DFT results

Ta2W3CN4 (P3m1) by MACE-MPA-0 (machine-learned potential) => G_VRH 136.8 GPa, E_VRH 365.8 GPa, second-order elastic constant C11 588.6 GPa, second-order elastic constant C12 266.3 GPa, second-order elastic constant C13 249.3 GPa, second-order elastic constant C33 662.7 GPa
CaSnN₂ (I4̄2d) by PET-OMat-S (machine-learned potential) (remark: doubtful: it relaxed to a cell whose proportions differ from the given one's by over 8%) => ΔE_f -0.46 eV atom⁻¹
delafossite copper indium oxide (R3̄m) by PBEsol+D3 => wavenumber of the lowest-lying optical phonon at the Brillouin zone centre (negative if imaginary) 115.6 cm-1
RbScS₂O₈ (P3̄m1) by SevenNet-0 (machine-learned potential) (remark: without LO-TO splitting) => highest optical phonon frequency at Γ 1212 cm-1